{"compound": "ordered Sn₀.₂Ge₀.₈Te", "space_group": "Cm", "system": "+2% uniaxial strain along [100]", "method": "mBJ", "remark": "doubtful", "CBM effective mass [m₀]": 0.09}
{"compound": "CoPd₂NiSi₄", "space_group": "Pm", "system": "-1% biaxial strain in the (001) plane", "method": "DFT-PBEsol", "mean density of states in a window of roughly ±0.4 eV centred on EF [states/eV per atom]": 0.281, "strain-induced change in total energy [meV/atom]": 2.884, "half-trace of the in-plane stress tensor (compression negative) [GPa]": -3.467}
{"compound": "HfPo", "space_group": "P6₃/mmc", "method": "N12", "calculated Eg [eV]": 0.00}
{"compound": "SrRuFeO6", "space_group": "P312", "method": "revTPSS", "max. atomic spin moment ms [μB]": 2.021}
{"compound": "CdGeI₄", "space_group": "C2/m", "method": "DFT (LDA)", "calculated lowest direct band-gap energy E_dir [eV]": 2.114}
{"compound": "CH₇Ga₃O", "space_group": "P1̄", "system": "-2.4% biaxial strain in the (010) plane", "method": "rVV10", "lattice constant a [angstrom]": 6.309, "cell length b [angstrom]": 7.086, "lattice parameter c [angstrom]": 8.379, "calculated density [g/cm3]": 2.356, "average nearest-neighbor distance [angstrom]": 1.505, "min. Ga–1NN distance [angstrom]": 1.551}
{"compound": "CuAlS₂", "space_group": "Pmn2₁", "method": "DFT (LDA)", "50th-percentile optical transition energy [eV]": 4.790}
{"compound": "ZnSc₄As₄S", "space_group": "R3m", "system": "-1.5% uniaxial strain along [11-20]", "method": "MACE-MPA-0+D3(BJ) (machine-learned potential)", "strain-induced change in total energy [meV/atom]": 0.070, "uniaxial tensile stress (negative in compression) [GPa]": -0.264}
{"compound": "Ge3Si5C8", "space_group": "P3m1", "method": "DFT-HSE06", "mean density of states in a window of roughly ±0.4 eV centred on EF [states/eV per atom]": 0.165}
{"compound": "Pd₄Ni", "space_group": "I4/mmm", "method": "PET-OMat-S (machine-learned potential)", "formation energy from the elements [eV per atom]": -0.01}
{"compound": "CsRb₂ReO₄", "space_group": "I4̄", "method": "DFT-r2SCAN", "average volume per atom [Å³/atom]": 22.2}
{"compound": "Nb2V2Pt", "space_group": "P2/m", "method": "DFT-PBEsol", "mean density of states in a window of roughly ±0.4 eV centred on EF [states/eV per atom]": 1.132}